Relaxed structures from a DFT study of the aqueous cleavage of the Zn-O bond of Zn(OH)(H2O)2-OZn(OH)(H2O)2 (a cluster model of an oxide of In, Ga, Zn or Sn, such as IGZO or ITO) by HBr; 3 further explicit waters, its parts already together

They can include metastable forms and fragments. Learned potentials proposed many of the starting structures.

An intermediate (1 Br, 17 H, 10 O and 2 Zn atoms, singlet), relaxed in B3LYP-D4 in a continuum of water:
30
pbc="F F F"
O -1.837 2.479 1.286
Zn -0.508 0.012 -0.923
O 1.267 -1.161 -1.234
O -1.605 -1.797 -0.571
O -0.371 0.288 1.113
Zn 1.527 0.283 1.791
O -0.13 -3.112 1.24
O 2.394 1.61 0.619
O -2.287 1.251 -1.095
Br 1.702 0.698 4.183
O -0.865 -0.297 -3.059
O 1.998 -1.556 1.203
O 0.678 1.745 -1.267
H -1.272 3.262 1.214
H 1.67 -1.372 -0.323
H 1.942 -0.654 -1.709
H 0.708 -2.558 1.305
H -1.666 -2.355 -1.361
H -0.524 -3.092 2.125
H 2.546 2.447 1.079
H -0.872 -0.403 1.569
H -2.286 1.818 -0.28
H -1.099 -2.336 0.104
H 0.156 2.556 -1.175
H -0.078 -0.612 -3.533
H -1.131 0.515 -3.521
H 2.877 -1.874 1.453
H -3.111 0.741 -1.059
H 1.386 1.776 -0.512
H -1.208 1.698 1.336

An intermediate (1 Br, 17 H, 10 O and 2 Zn atoms, singlet), relaxed in B3LYP-D4 in a continuum of water:
30
pbc="F F F"
O -0.126 0.799 -2.194
Zn 0.567 1.58 -0.575
O 2.23 2.46 -0.196
O -0.934 2.572 0.379
O 0.794 -0.195 0.634
Zn 0.787 -2.09 -0.352
O -1.08 -2.452 0
O -2.382 -0.58 -1.492
O 1.008 -1.461 -2.269
Br 2.588 -3.469 0.378
O -1.329 -0.884 2.077
O 3.095 0.66 1.507
O -2.929 0.92 0.714
H -0.082 1.378 -2.969
H 2.779 2.539 -0.989
H 2.907 1.438 0.891
H -1.741 1.98 0.543
H -0.685 2.946 1.24
H -1.305 -3.392 -0.037
H -1.959 -1.332 -1
H -1.614 -0.051 -1.826
H 1.933 -1.375 -2.548
H 0.584 -0.521 -2.351
H -1.354 -1.627 1.397
H 0.075 -0.297 1.323
H -1.252 -1.302 2.948
H -2.521 0.322 1.378
H 3.123 1.032 2.402
H 1.661 0.001 1.116
H -2.837 0.4 -0.129

An intermediate (1 Br, 17 H, 10 O and 2 Zn atoms, singlet), relaxed in B3LYP-D4 in a continuum of water:
30
pbc="F F F"
O 1.088 0.47 -2.046
Zn -0.206 1.078 -0.731
O -0.23 2.683 0.308
O -2.076 0.523 -1.351
O 0.039 -0.535 0.627
Zn -0.344 -2.37 -0.323
O -2.148 -1.956 -0.885
O 3.474 0.536 -0.879
O 0.905 -2.072 -1.919
Br 0.299 -4.242 1
O -1.688 -0.141 2.518
O -2.297 2.403 1.895
O 2.513 -0.485 1.425
H 0.996 0.886 -2.915
H -0.235 3.474 -0.248
H -1.509 2.594 1.291
H -2.185 -0.503 -1.195
H -2.78 0.959 -0.847
H -2.44 -2.499 -1.63
H 4.057 -0.075 -1.353
H 2.613 0.535 -1.391
H 1.794 -2.443 -1.804
H 1.026 -1.059 -2.06
H -2.471 -0.694 2.371
H -0.614 -0.409 1.396
H -2.208 3.013 2.641
H 2.95 -0.102 0.616
H -1.986 0.795 2.342
H 0.979 -0.512 1.01
H 2.683 0.15 2.137

The reactants' complex (1 Br, 17 H, 10 O and 2 Zn atoms, singlet), relaxed in B3LYP-D4 in a continuum of water:
30
pbc="F F F"
O 0.7 -2.277 -0.121
Zn -0.887 -0.883 0.221
O -2.46 0.581 0.436
O -0.469 0.056 -1.702
O 0.314 0.208 1.436
Zn 1.928 0.804 0.453
O 1.18 1.945 -0.946
O 3.109 1.922 1.768
O -2.193 -2.208 -0.908
Br -0.058 -2.884 -3.311
O -1.181 2.879 -0.157
O -1.641 -2.032 1.922
O 2.864 -0.816 -0.071
H 0.628 -2.622 -1.037
H -3.173 0.46 -0.21
H -2.045 1.463 0.215
H -0.121 -0.603 -2.335
H 0.22 0.778 -1.594
H 1.81 2.419 -1.506
H 2.807 2.836 1.903
H 4.045 1.995 1.514
H -2.988 -1.748 -1.224
H -1.719 -2.493 -1.726
H -0.179 0.966 1.78
H -1.056 3.436 0.626
H -0.258 2.615 -0.447
H -1.722 -1.499 2.73
H -2.522 -2.411 1.777
H 1.587 -1.777 -0.097
H 3.482 -1.109 0.614
